Calculated properties

Cd4 Te7 Zn3 (R3m, no. 160) by DFT (r2SCAN) => volume 32 Å^3/atom